Formula & Symmetry & Case & Theory & Result & measured \\
\hline
HgMn3STe3 & P3m1, trigonal & fixed Mg3HgSTe3 cell & PBEsol & maximum local spin moment 4.416 μB & - \\
VTi3O8 & Cm, monoclinic & biaxially strained by -1% in the (001) plane & PBE & maximum local spin moment 0.881 μB; energy difference ΔE with respect to the unstrained lattice 2.495 meV atom⁻¹; average in-plane normal stress (+ tensile, − compressive) -3.013 GPa & - \\
layered perovskite potassium tetrafluoromanganate(II) & - & - & AM05 & maximum local spin moment 4.548 μB & ordered moment 4.5 μB (tetragonal, for Mn, neutron diffraction) \\
GdMn4Cu3O12 & Im-3 & - & PBE+U & maximum local spin moment 6.840 μB & - \\
Cr2TlKF6 & Fm-3m, cubic & biaxially strained by +3% in the (001) plane & r2SCAN & maximum local spin moment 3.578 μB & - \\
CrPCl & - & two-dimensional structure & PBE & maximum local spin moment 2.319 μB & - \\
ZrMnO3 & R-3, rhombohedral & - & PBEsol & maximum local spin moment 4.283 μB & - \\
MnLi3F7 & R3m, rhombohedral & - & PBE+U & maximum local spin moment 2.970 μB & - \\